HSE06 run on Li3USn2S6 (space group C2/m) finished: computed smallest direct gap = 1.56 eV
r2SCAN+rVV10 run on C9H16O5S (space group P2_1) finished: electron band mass = 2.00 mₑ
r2SCAN+rVV10 run on Rb3PaU2S6 (space group C2/m) finished: 4p-projected electron count per Rb site in the occupied bands = 6.0, rubidium 4p band centre (filled states only, Fermi level at zero) = -12.77 eV, 6d-projected electron count per Pa site in the occupied bands = 2.5, 5f-projected electron count per Pa site in the occupied bands = 1.8, protactinium 5f band centre (filled states only, Fermi level at zero) = -1.41 eV, 6d-projected electron count per U site in the occupied bands = 2.2
r²SCAN run on Cs2Al2O(AsO4)2 (space group P-1) finished: elastic constant C24 = 8.2 GPa, elastic constant C25 = -3.6 GPa, elastic constant C26 = 15.2 GPa, elastic constant C34 = -0.2 GPa, elastic constant C35 = 2.2 GPa, elastic constant C36 = -3.1 GPa
r²SCAN run on LaPdCuIn (space group R3m) finished: ρλ product along the least favorable axis = 21.5 ×10⁻¹⁶ Ω m²
r²SCAN run on Zr4NbAl3 (space group I4/mcm) finished: Zr 4d PDOS at EF (states/eV/Zr atom) = 0.76, Nb 4d PDOS at EF (states/eV/Nb atom) = 0.82, Al 3p PDOS at EF (states/eV/Al atom) = 0.23
r2SCAN+rVV10 run on C19H14Cl3N2ORh (space group P-1) finished: computed band gap = 2.02 eV
r²SCAN run on Sc4MgRuGa2 (space group R-3m) finished: unscreened Drude ħω_p = 3.27 eV, position of the lowest plasmon resonance = 13.54 eV, solar absorptance of an opaque sample = 46 %, visible light transmission (VLT) through a 10 nm film = 21 %, bandwidth of hyperbolic dispersion = 0.00 eV, average interband ε₂ between 800 and 2500 nm = 29